DFT results

LiCuAl [P-3m1]
functional: DFT-r2SCAN
shear modulus G: 41 GPa
modulus of elasticity: 105 GPa

Li8Sr3Ca3CuP3N12 [P2_1]
functional: DFT-HSE06
formation energy from the elements: -0.85 eV/atom

ScTaGe [I4/mmm]
functional: DFT-r2SCAN
shear modulus G: 48 GPa
modulus of elasticity: 128 GPa

SnSbTe3 [P2_1/m]
functional: r2SCAN+rVV10
volume: 32.4 Å³ per atom

Sr4Sb2S [I-42d]
functional: r2SCAN+rVV10
total magnetic moment per atom: 0.00 μ_B/atom

NaCu15Ga16Te32 [P-4]
functional: HSEsol
density: 5.93 g cm⁻³
signed distance to the hull of all other phases (positive above): 8 meV per atom

Bi2Sn3Se6 [R-3m], point defect V_{Bi}^{0}
functional: r2SCAN+rVV10
change in net magnetic moment per vacancy: 0.00 μB

Mn13Ge2I24 [P1]
functional: r2SCAN+U+rVV10
formation energy from the elements: -0.73 eV/atom

TaW4 [I4/m]
functional: DFT-r2SCAN
density: 18.73 g cm⁻³
signed distance to the hull of all other phases (positive above): 3 meV per atom
cohesion energy: 8.05 eV/atom
Fermi-level density of states: 0.35 per eV per atom

Hf2ZrAl [I4/mmm]
functional: DFT-r2SCAN
incompressibility: 106 GPa

(100) LiMg2InTe4 surface [I-4]
functional: r2SCAN+rVV10
surface energy γ: 0.70 J m⁻²

Zr3CuBe5 [P-62m]
functional: MS2
formation energy from the elements: -0.18 eV/atom

(10-1) LiScHf4Zr15O39 surface [P1]
functional: DFT-r2SCAN
surface energy γ: 1.32 J m⁻²

W3CrTc8Si4 [Pm-3m]
functional: DFT-r2SCAN
shear modulus G: 117 GPa
modulus of elasticity: 308 GPa

YO(O2) [C2/m], (001) surface plane
functional: r2SCAN+rVV10
surface energy γ: 0.14 J m⁻²

AgBiCu15Ga8Al7Te32 [P-4]
functional: HSEsol
volume: 27.3 Å³ per atom